Simulation summary

gas-phase dissociative ionization e⁻ + SiHMe3 → SiHMe2 + CH3⁺ + 2 e⁻ by CCSD(T)//ωB97X-D3(BJ) (remark: not checked against measurements) => minimum energy thermochemically required for the reaction at 0 K 13.68 eV
interstitial fluorine in low-density amorphous InGaZnO4 (5.24 g/cm³), mean over 3 sites with 2 Zn around the defect's anion, Fermi level at the conduction band minimum, against ½F2 by HSE06 hybrid DFT (remark: a learned potential made the glass; not checked against measurements) => E_f (q = -1) -3.46 eV
hydroxylated α-Al2O3(0001) termination with 15.3 μ-OH/nm², Hf atom (in C6H17HfN2O; bonded to O and 2 N, and to 3 O of the surface) of the adsorbed product of the step O-Hf(NEtMe)3* + H2O → O-Hf(NEtMe)2(OH)* + HNEtMe (earlier: Hf(NEtMe)4 binds at O-H and loses NEtMe as HNEtMe), at a coverage of 0.73/nm² by HSE06 ΔSCF on r2SCAN+rVV10 geometries (remark: not checked against measurements; the product may have lower forms; less sure for a transition metal in a compound) => ΔEB(Hf 4f7/2) relative to Hf with 4 N nearest neighbors in gas-phase Hf(NEtMe)4 -0.64 eV
clean Ru(0001) vs. hydroxylated m-ZrO2(-111) with 4.5 bridging OH/nm², initial uptake of (1-ethyl-1,4-cyclohexadiene)(ethylbenzene)ruthenium with no inhibitor, precursor gas at 10 Pa by transition-state theory on r2SCAN+rVV10 (no better than guessing on published processes) (remark: this method missed its lab check on sticking probabilities; first steps on ideal surfaces, not a film's selectivity; the limits are for a further step that takes 1 s or no time; this approach missed its lab check on selectivity; uptake on Ru(0001) may be too high; uptake on ZrO2 may be too low) => log10 uptake-rate ratio, Ru(0001) over ZrO2, at 150 °C (lower bound) 9.8, log10 uptake-rate ratio, Ru(0001) over ZrO2, at 250 °C (lower bound) 9.1, log10 uptake-rate ratio, Ru(0001) over ZrO2, at 350 °C (lower bound) 8.6, orders of magnitude by which uptake on Ru(0001) is faster than on ZrO2 at 150 °C, upper limit 15.3, orders of magnitude by which uptake on Ru(0001) is faster than on ZrO2 at 250 °C, upper limit 16.0, orders of magnitude by which uptake on Ru(0001) is faster than on ZrO2 at 350 °C, upper limit 15.1
Mo_W–H_ad complex in free-standing monolayer 2H-WSe2 by HSE06 hybrid DFT (remark: the same atoms are lower as another defect; such values missed their lab check) => donor level (+1/0) above Ev 0.76 eV, donor level (+1/0) below Ec 1.32 eV, position of the +1/0 defect transition level relative to E_vac -4.72 eV, acceptor level (0/-1) above Ev 1.71 eV, acceptor level (0/-1) below Ec 0.37 eV, position of the 0/-1 defect transition level relative to E_vac -3.77 eV
bare Cu(111), tetrakis(dimethylamido)hafnium adsorbed on a full inhibitor layer of trichloro(propyl)silane (bound by Si(nPr)Cl3 → SiC3H7Cl2* + Cl*; 2.0 per nm²), less one molecule per cell,, 1.48 nm² cell by optB88-vdW//r2SCAN+rVV10 (remark: not checked against measurements) => molecular adsorption energy (negative if bound) -1.54 eV
Hf0.5Zr0.5O2 in the tetragonal P42/nmc structure with Sm replacing 18.8% of the cations, charge-balanced by vacancies on 4.69% of the O sites, relaxed lattice parameters and positions (zero stress), one Hf13Zr13Sm6O61 SQS, no configurational averaging by r2SCAN+rVV10 (remark: not checked against measurements; the tetragonal cell is distorted, and is tetragonal only on average; nearer to cubic than to tetragonal) => Hill-averaged bulk modulus 210 GPa, polycrystalline shear modulus in the Hill approximation 86 GPa
HfZrO4 (P-1, triclinic), Si(O), ordered alloy, Wyckoff position 2i with 1 Hf, 2 Zr and 1 O neighbors at an average distance of 2.20 Å, most favorable growth conditions for this defect, Δμ_Si = -0.02 eV, Δμ_O = -4.64 eV by r2SCAN with HSE06 band edges (remark: not checked against measurements) => defect formation energy ΔHD,q (q = +3, EF = EV) -5.80 eV, defect formation energy ΔHD,q (q = +2, EF = EV) -3.07 eV, defect formation energy ΔHD,q (q = +1, EF = EV) 1.18 eV, defect formation energy ΔHD,q (q = 0, EF = EV) 5.30 eV, defect formation energy ΔHD,q (q = -1, EF = EV) 10.01 eV, defect formation energy ΔHD,q (q = -2, EF = EV) 14.42 eV